ScAlCTe in R3m, neutral Al vacancy, 28-atom cell, from the pure elements / PET-OMat-S (machine-learned potential) / formation energy: 3.12 eV
LaMg4Si3 in P4/mmm, tetragonal, neutral Si vacancy defect (8-fold site), 32-atom simulation cell, with respect to the elemental phases / MACE-MPA-0 (machine-learned potential) / formation energy: 1.06 eV
theta-CuGa2 in P4/mmm, neutral Cu vacancy, 24-atom cell, Ga-rich / PBEsol / formation energy: 0.16 eV
hexagonal niobium diboride, neutral N interstitial defect, supercell of 24 atoms, under niobium-rich conditions / MACE-MPA-0 (machine-learned potential) / formation energy: 3.29 eV
In3Ga2P3As2 in Imm2, neutral Ga vacancy (next to 4 P), 30-atom cell, from the pure elements / LDA / formation energy: 4.19 eV
antifluorite sodium sulfide in Fm-3m, cubic, neutral Na vacancy defect, supercell of 48 atoms, under sulfur-rich conditions / PBEsol / formation energy: 1.38 eV
La2Ir2I in P63/mmc, hexagonal, neutral I vacancy defect, 30-atom simulation cell, with respect to the elemental phases / optB88-vdW (remark: doubtful: it includes the strain energy of another functional's geometry) / formation energy: 4.21 eV
WMoO6 in P4mm, tetragonal, neutral O vacancy defect (next to 1 W), 32-atom simulation cell, with respect to the elemental phases / PBEsol / formation energy: 3.34 eV
Ba2LaTaO6 in C2/m, monoclinic, neutral La-on-Ba antisite, 30-atom simulation cell, with respect to the elemental phases / MACE-MPA-0 (machine-learned potential) / formation energy: -0.37 eV
PbBi4Te7 in P-3m1, neutral Te-on-Bi antisite (site 2 of 2), 36-atom cell, from the pure elements / revPBE+D3(BJ) (remark: doubtful: it includes the strain energy of another functional's geometry) / formation energy: 1.45 eV
MgZnO2 in R-3m, rhombohedral, neutral Zn vacancy defect, 28-atom simulation cell, with respect to the elemental phases / PBE / formation energy: 4.69 eV
Zn2SSe in R3m, rhombohedral, neutral S vacancy defect, 28-atom simulation cell, with respect to the elemental phases / PET-OMAD-S (machine-learned potential) / formation energy: 3.64 eV